{"compound": "hexagonal close-packed Os", "system": "+1.5% biaxial strain in the (0001) plane", "method": "PET-OMat-S (machine-learned potential)", "lowest q = 0 optical phonon frequency ν_opt (minus sign if imaginary) [cm⁻¹]": 157.6}
{"compound": "HfPtSe4", "space_group": "P2/m", "method": "PET-OMAD-S+D3(BJ) (machine-learned potential)", "lowest q = 0 optical phonon frequency ν_opt (minus sign if imaginary) [cm⁻¹]": -74.07}
{"compound": "LiH2OCl", "space_group": "Cmcm", "method": "r2SCAN meta-GGA", "lowest q = 0 optical phonon frequency ν_opt (minus sign if imaginary) [cm⁻¹]": 95.22}
{"compound": "Sc2GaN3", "space_group": "P-3m1", "system": "-0.8% uniaxial strain along [11-20]", "method": "DFT (PBEsol)", "lowest q = 0 optical phonon frequency ν_opt (minus sign if imaginary) [cm⁻¹]": 109.0}
{"compound": "Zn2GaIn3O8", "space_group": "Cm", "method": "SevenNet-l3i5 (machine-learned potential)", "lowest q = 0 optical phonon frequency ν_opt (minus sign if imaginary) [cm⁻¹]": 74.16}
{"compound": "PbSrRu2O6", "space_group": "Fm-3m", "method": "MACE-MPA-0 (machine-learned potential)", "lowest q = 0 optical phonon frequency ν_opt (minus sign if imaginary) [cm⁻¹]": -187.7}
{"compound": "ZrMoN2", "space_group": "P-3m1", "method": "SevenNet-0 (machine-learned potential)", "lowest q = 0 optical phonon frequency ν_opt (minus sign if imaginary) [cm⁻¹]": 96.38}
{"compound": "Al4Te2SeS", "space_group": "Pm", "method": "PBE+D3(BJ)", "lowest q = 0 optical phonon frequency ν_opt (minus sign if imaginary) [cm⁻¹]": 52.07}
{"compound": "CsAu3O2", "space_group": "P-3m1", "method": "MACE-MPA-0 (machine-learned potential)", "remark": "doubtful: it relaxed to a cell whose proportions differ from the given one's by over 8%", "lowest q = 0 optical phonon frequency ν_opt (minus sign if imaginary) [cm⁻¹]": 21.61}
{"compound": "Rb3VSe4", "space_group": "I-42m", "method": "PET-OMat-S (machine-learned potential)", "lowest q = 0 optical phonon frequency ν_opt (minus sign if imaginary) [cm⁻¹]": -26.47}
{"compound": "Cs2AgBiF6", "space_group": "Fm-3m", "method": "MACE-MPA-0 (machine-learned potential)", "lowest q = 0 optical phonon frequency ν_opt (minus sign if imaginary) [cm⁻¹]": -30.41}
{"compound": "Cd2AsCl", "space_group": "P3m1", "system": "-3.6% biaxial strain in the (0001) plane, other dimensions held", "method": "DFT (PBE)", "lowest q = 0 optical phonon frequency ν_opt (minus sign if imaginary) [cm⁻¹]": 24.08}
{"compound": "LiGa2", "space_group": "Fm-3m", "method": "DFT (PBE)", "lowest q = 0 optical phonon frequency ν_opt (minus sign if imaginary) [cm⁻¹]": 102.9}
{"compound": "β-SiC", "system": "+2% biaxial strain in the (001) plane", "method": "DFT (PBE)", "lowest q = 0 optical phonon frequency ν_opt (minus sign if imaginary) [cm⁻¹]": 751.1}
{"compound": "CdMg3O4", "space_group": "P3m1", "method": "PET-OMat-S (machine-learned potential)", "lowest q = 0 optical phonon frequency ν_opt (minus sign if imaginary) [cm⁻¹]": 67.60}
{"compound": "Sc2InAlN4", "space_group": "P4/mmm", "method": "PET-OMAD-S (machine-learned potential)", "lowest q = 0 optical phonon frequency ν_opt (minus sign if imaginary) [cm⁻¹]": -41.00}